First-principles data

SevenNet-0 (machine-learned potential) gives Ca3GeS (space group Pm-3m) a shear modulus (Hill average) of 24.45 GPa, a Young's modulus (Hill average) of 63.39 GPa, an elastic constant C11 of 110.7 GPa, an elastic constant C12 of 22.39 GPa, an elastic constant C44 of 16.10 GPa and a Poisson's ratio (Hill average) of 0.296.
MACE-MPA-0 (machine-learned potential) predicts that SrPd<sub>4</sub>Pt (space group Cmmm, No. 65) has a shear modulus (Hill average) of 46.03 GPa, a Young's modulus (Hill average) of 120.4 GPa, a highest zone-centre vibration of the computed cell of 191.0 cm⁻¹, an energy of mixing from SrPt5 and SrPd5 in the P6/mmm structure of -13.82 meV/atom, a Poisson's ratio (Hill average) of 0.308 and a longitudinal speed of sound in a polycrystal of 4.034 km/s.
PET-OMAD-S (machine-learned potential) predicts that TaMoN<sub>2</sub> (space group P-3m1, No. 164) has a shear modulus (Hill average) of 202.1 GPa, a Young's modulus (Hill average) of 504.7 GPa, an elastic constant C11 of 518.5 GPa, an elastic constant C12 of 218.8 GPa, an elastic constant C13 of 214.9 GPa and an elastic constant C33 of 703.3 GPa.
PET-MAD-S 1.6 (machine-learned potential) gives Rb2KScH6 (space group Fm-3m) a shear modulus (Hill average) of 16.62 GPa, a Young's modulus (Hill average) of 39.31 GPa, an elastic constant C11 of 51.28 GPa, an elastic constant C12 of 5.32 GPa, an elastic constant C44 of 13.35 GPa and a Poisson's ratio (Hill average) of 0.182.
MACE-MPA-0 (machine-learned potential) predicts that VWSi<sub>4</sub> (space group C2/m, No. 12) has a shear modulus (Hill average) of 151.1 GPa and a Young's modulus (Hill average) of 374.5 GPa.
SevenNet-l3i5 (machine-learned potential) predicts that GeHfN<sub>2</sub>O (space group Cm, No. 8) has a shear modulus (Hill average) of 44.13 GPa, a Young's modulus (Hill average) of 113.5 GPa, a highest zone-centre vibration of the computed cell of 829.8 cm⁻¹, a Poisson's ratio (Hill average) of 0.285, a longitudinal speed of sound in a polycrystal of 4.904 km/s and a transverse speed of sound in a polycrystal of 2.687 km/s.
PET-MAD-S 1.6+D3(BJ) (machine-learned potential) gives InGa3Al3P7 (space group Cm) a shear modulus (Hill average) of 45.79 GPa, a Young's modulus (Hill average) of 115.3 GPa, a Poisson's ratio (Hill average) of 0.259 and a Vickers hardness (empirical estimate) of 6.914 GPa.
PET-MAD-S 1.6+D3(BJ) (machine-learned potential) predicts that Na3Li3Cl4I2 (space group P2/m) has a shear modulus (Hill average) of 15.85 GPa and a Young's modulus (Hill average) of 40.16 GPa.
PET-OMat-S (machine-learned potential) predicts that Ga<sub>4</sub>Al<sub>4</sub>P<sub>3</sub>N<sub>5</sub> (space group I-42m, No. 121) has a shear modulus (Hill average) of 68.22 GPa, a Young's modulus (Hill average) of 172.9 GPa, a highest zone-centre vibration of the computed cell of 593.8 cm⁻¹ and an energy of mixing from GaAlP2 and GaAlN2 in the P-4m2 structure of 196.8 meV/atom.
PBE predicts that Al<sub>2</sub>CS (space group P3m1, No. 156) has a shear modulus (Hill average) of 57.96 GPa, a Young's modulus (Hill average) of 142.2 GPa, an elastic constant C11 of 216.2 GPa, an elastic constant C12 of 63.37 GPa and an elastic constant C13 of 26.88 GPa.
PET-OMAD-S (machine-learned potential) gives Hf<sub>3</sub>Ta<sub>3</sub>BC<sub>5</sub> (space group Cm, No. 8) a shear modulus (Hill average) of 167.8 GPa and a Young's modulus (Hill average) of 413.5 GPa.
MACE-MPA-0 (machine-learned potential) gives Mg2CdZnO4 (space group C2/m) a shear modulus (Hill average) of 65.91 GPa, a Young's modulus (Hill average) of 171.2 GPa and a Poisson's ratio (Hill average) of 0.299.